Computed values

A surface Ir atom (bonded to 9 Ir, and to Zr of the adsorbate; 0.1 Å above the adsorbate-free surface's top heavy atom) beside reacted ZrCp(NMe2)3 (split into C9H17N2Zr (on Ir) and C2H6N (on Ir)) on bare Ir(111) slab (adsorbed at an areal density of 0.98/nm²) was studied in RPBE ΔSCF on r2SCAN+rVV10 geometries (remark: its lab check passed, but had no case like this; other products may be lower), where its Ir 4f7/2 core-electron binding energy (CEBE) from EF on a scale anchored to one measured line equals 60.36 eV and its EB(Ir 4f7/2) − EB(substrate Ir 4f7/2) equals -0.44 eV.